Simulation summary

When monolayer PbI2 on TaN(110) is calculated with r2SCAN+rVV10 with HSE06 band edges (remark: the sheet didn't stay whole; this method failed a lab check: a barrier's change between two contacts, against spectra), the electron barrier is 0.493 eV.
We ran r2SCAN with hybrid band edges on an amorphous Sr$_{0.7}$Al$_{0.3}$O$_{1.15}$ gate dielectric on 4H-SiC (remark: a learned potential made the glass; this method failed a lab check: barrier for electrons) and found that its electron barrier is 0.33 eV.
We ran r2SCAN+rVV10 with HSE06 band edges on P63/mmc CuS(0001) on R-3 MgPSe3(0001) (remark: this method failed a lab check: a barrier's change between two metals on one substrate) and found that its electron barrier is 0.80 eV and its hole barrier is 2.20 eV.
We ran r2SCAN+rVV10 with HSE06 band edges on tin(100) on top of lithium gallate (100) (β-NaFeO2 structure) and found that its electron barrier is 1.44 eV.
When a PrHg(100) (Pm-3m) contact on BiCuS$_{2}$(001) (Pnma) is calculated with r2SCAN+rVV10 with HSE06 band edges (remark: this method failed a lab check: a barrier's change between two metals on one substrate; 4f levels left out), the electron barrier is 0.03 eV.
When P6/mmm ZrB2(11-20) on P42/mbc PdSe(110) is calculated with r2SCAN+rVV10 with HSE06 band edges (remark: this method failed a lab check: a barrier's change between two metals on one substrate), the electron barrier is 0.15 eV.
When a PdCu contact to InGaP$_{2}$(110) is calculated with r2SCAN with HSE06 band edges (remark: this method failed its lab check), the electron barrier is 0.98 eV and the hole barrier is 0.76 eV.
We ran r2SCAN with HSE06 band edges on CrSi on 6H-SiC(0001) (remark: this method failed its lab check) and found that its electron barrier is 0.91 eV and its hole barrier is 2.00 eV.